DFT results

Fe2Co4NiPd3 (space group P1) | GGA-PBEsol | net spin moment 1.37 μB per atom
TmAgSe2(001) slab (space group P212121), film 6.8 angstroms in thickness | PBEsol+SOC | net spin moment 0.41 μB per atom
CsCl-type MgTb | LDA (VWN) | net spin moment 3.05 μB per atom
IrCo (space group P-6m2) | GGA-PBEsol | net spin moment 0.84 μB per atom
Gd2O3 (space group C2/m) | GGA-PBEsol | net spin moment 2.80 μB per atom
FeNb2O6(010) slab (space group C2/m), film 7.5 angstroms in thickness | GGA-PBEsol | net spin moment 0.44 μB per atom
PdNi5(10-10) slab (space group P-3m1), film 11.0 angstroms in thickness | r2SCAN meta-GGA | net spin moment 0.70 μB per atom
Ru2Co8In5Ga (space group I4/mmm) | r2SCAN meta-GGA | net spin moment 0.76 μB per atom
Nb5CrMn4(101) slab (space group P4/mmm), film 11.9 angstroms in thickness | GGA-PBEsol | net spin moment 0.34 μB per atom
CoNi2Pt2 (space group C2) | r2SCAN meta-GGA | net spin moment 0.89 μB per atom
RbCrSe2 (space group P-3m1), (11-20) surface, 7.6 Å film | HSE06 hybrid DFT | net spin moment 0.75 μB per atom
PtNi2, (010) thin film, around 11 angstroms thick, outermost nickel swapped out for iron | r2SCAN meta-GGA | net spin moment 1.07 μB per atom